First-principles data

## Cr2O5 (Pmmn)
HSE results
largest unsigned sphere-projected magnetic moment among chromium sites: 0.78 μB
largest unsigned sphere-projected magnetic moment among oxygen sites: 0.15 μB

## MgCr2F12 (P-1, triclinic)
r2SCAN+U+rVV10 results
rigidity modulus: 19.5 GPa
elastic modulus (E): 47.0 GPa
Poisson coefficient: 0.20
density: 3.35 g/cm3
bulk modulus of elasticity: 24.8 GPa
universal anisotropy: 0.59

## Ba3Bi4O (P2_1/c, monoclinic)
r2SCAN+rVV10 results
average Bader volume per Ba atom: 29.7 Å³
average Bader volume per Bi atom: 44.2 Å³
average Bader volume per O atom: 18.4 Å³

## Mg2Pd3Al (Cmmm, orthorhombic)
r²SCAN results
density of states at the Fermi level: 0.38 per eV per atom